Calculated properties

Ag4ZnCdGe2Se6Te2 (Pm, No. 6)
functional: PET-OMAD-S (machine-learned potential)
K0: 49 GPa

AcCuTeO6 (P312)
functional: GGA-PBEsol
K0: 129 GPa

V4AlSe8 (F-43m, No. 216)
functional: PET-OMat-S (machine-learned potential)
K0: 53 GPa

CdAt2 (P-3m1, No. 164)
functional: rev-vdW-DF2
K0: 17 GPa

Ti4AlCN2 (P63/mmc)
functional: PET-MAD-S 1.6 (machine-learned potential)
K0: 182 GPa

Y2Ag2Mg3 (C2/m, No. 12)
functional: GGA-PBEsol
K0: 58 GPa

MgCd3Hf4Pt6 (Pm, No. 6)
functional: PET-MAD-S 1.6 (machine-learned potential)
K0: 135 GPa

Sc3RhCo2 (P4/mmm, No. 123)
functional: MACE-MPA-0 (machine-learned potential)
K0: 127 GPa

Nb3V (Fm-3m, No. 225)
functional: GGA-PBEsol
K0: 182 GPa

CdZn3S3Te (Cm, No. 8)
functional: GGA-PBEsol
K0: 61 GPa

Co3PdNi2 (P3m1, No. 156)
functional: GGA-PBEsol
K0: 227 GPa

Na2LiTeF (P4/mmm, No. 123)
functional: PET-MAD-S 1.6 (machine-learned potential)
K0: 37 GPa